crystal; theory; remark; energy change on adsorbing a free atom at the step's foot (negative if bound) [eV]
isolated Al adatom at the A-type step (square microfacet) of Rh(111); r2SCAN+rVV10; "this method missed its lab check on metal adatoms; the slab's magnetism may be an artefact"; -5.962
a single Ti adatom at an A step (with a square microfacet) of Hf(0001); r2SCAN+rVV10; "this method missed its lab check on metal adatoms; the program warned about an electronic state; the slab's magnetism may be an artefact"; -4.584